DFT results

[DFT-HSE06] monoclinic HfO2 (space group P21/c), C on O's site, on the O site with 3 Hf neighbours at a mean 2.08 Å, net spin 0 μB at charge +6 and 1 μB at charge +5 (remark: it has rearranged away from the named sites; one charge is never the lowest (negative U); an unsure charge correction; the host also self-traps holes; such barriers missed their lab check, and real ones can be far lower): classical barrier to hole trapping by the defect in charge state +5, from configuration-coordinate curves = 0.05 eV, Eb (Marcus), hole capture, q = +5 = 0.09 eV